DFT results

Within r2SCAN+rVV10, the ligand transfer F* + AlCl(CH3)2 → Cl* + AlF(CH3)2, which hands Cl to a top Sc atom (originally bonded to 5 F; already with 2 Cl in place of as many F) on ScF3(100) at its fivefold site (lateral cell area of 1.62 nm²) (remark: other bonds change too) is found to have an interatomic Cl-Sc distance in the activated complex (bond made by the reaction) of 2.48 Å, an interatomic Al-F distance in the activated complex (bond made by the reaction) of 2.08 Å, a r(Al-Cl) at the TS, bond broken of 2.70 Å and an ω_imag at the TS, lower bound on its absolute value of 78 cm⁻¹.